Simulation summary

- amorphous oxide of Ga and Zn in the atomic ratio 1:2, O atom (neighbours Ga at 1.83 Å (which has 4 O), Zn at 2.03 Å (4 O), Zn at 2.03 Å (4 O), Zn at 2.11 Å (5 O)), no defects, quench #3, broadening = 1 eV, energy calibrated to expt. ZnO peak: r²SCAN with half a core hole (remark: such values missed their lab check; a learned potential made the glass) O K-edge XANES onset energy at σ = 0.25 Mb 532.33 eV, O K-edge XAS intensity-weighted average energy (IWAE, 528–548 eV) 538.94 eV, O K-edge XANES peak energy (peak 1 of 2) 536.0 eV, O K-edge absorption peak energy (2nd of 2 peaks) 543.6 eV
- (010)-oriented monoclinic HfO₂ between (110)-oriented tungsten electrodes with an additional 5.6 oxygen atoms per square nanometre, O atom (bonded to 1 Hf at 2.06 Å and 3 W at 2.08 to 2.19 Å; 2.9 Å from the defect's centre; 1.3 Å outside the electrode's outer plane) at C on O's site (1.5 Å outside the electrode's outer plane) in a stack: LAK ΔSCF on r²SCAN geometries (remark: atoms' shifts narrowly missed their lab check; one small model of the interface) O 1s BE shift vs. the same atom without the defect 0.10 eV